Calculated properties

Rb2NaTlF6 (C2/m); r2SCAN; heat of formation: -2.7 eV/atom
Ca3Cu7Si4 (C2/m); r2SCAN; interband part of Im ε(ω) at a photon energy of 3 eV: 11; interband part of Im ε(ω) at a photon energy of 5 eV: 6.3
Ga2Au2Y (I4/mmm); r2SCAN; real part of the dielectric constant at a wavelength of 633 nm: -6.6; imaginary permittivity ε″ at 633 nm: 12
CrTi4C5 (R-3m); r2SCAN; electric field gradient (EFG) V_zz at chromium nuclei: -0.97 ×10²¹ V/m²; Cr quadrupolar asymmetry parameter η_Q: 0.00; absolute value of the nuclear quadrupole coupling constant of chromium: 3.53 MHz; highest nuclear quadrupole resonance frequency of chromium: 1.77 MHz
Ti4Cu3LaO12 (Im-3); r²SCAN+U; highest nuclear quadrupole resonance frequency of oxygen: 0.473 MHz
LaB2C (Pbam); r2SCAN; C 2p orbital occupancy per atom: 3.3; carbon 2p band centre (filled states only, Fermi level at zero): -4.62 eV
InHgCl (I4/mmm); r²SCAN+rVV10; interband part of Im ε(ω) at a photon energy of 3 eV: 16; interband part of Im ε(ω) at a photon energy of 5 eV: 4.4
LuNaFr2I6 (Fm-3m); r²SCAN+rVV10; electric field gradient (EFG) V_zz at francium nuclei: 0.00 ×10²¹ V/m²; electric field gradient (EFG) V_zz at sodium nuclei: 0.00 ×10²¹ V/m²; electric field gradient (EFG) V_zz at lutetium nuclei: 0.00 ×10²¹ V/m²; electric field gradient (EFG) V_zz at iodine nuclei: 16.8 ×10²¹ V/m²; I quadrupolar asymmetry parameter η_Q: 0.00; absolute value of the nuclear quadrupole coupling constant of iodine: 280 MHz
La2MgNi3Ga4 (P-4m2); r2SCAN; compression modulus: 90 GPa
Fe3B7O14 (Cc); r²SCAN+U; stiffness coefficient c11: 324 GPa; stiffness coefficient c12: 102 GPa; stiffness coefficient c13: 62.8 GPa; stiffness coefficient c22: 324 GPa; stiffness coefficient c23: 67.8 GPa; stiffness coefficient c33: 219 GPa
C11H10ClN3O (P-1); r²SCAN+rVV10; minimum carbon–hydrogen bond distance d_min: 1.08 Å; minimum carbon–oxygen bond distance d_min: 1.23 Å; shortest N–N distance: 1.29 Å; minimum carbon–nitrogen bond distance d_min: 1.35 Å; shortest C–C distance: 1.39 Å; minimum carbon–chlorine bond distance d_min: 1.73 Å
Cd4Te3Se (Pmm2); r²SCAN+rVV10; effective electron mass in the c direction: 0.099 m₀; electron m* (∥ a): 0.10 m₀; electron effective mass along b: 0.10 m₀